{"compound": "CoTiO3", "space_group": "R-3", "method": "PBE0", "remark": "in its own antiferromagnetic order", "net magnetic moment μ [Bohr magnetons per atom]": 0.00}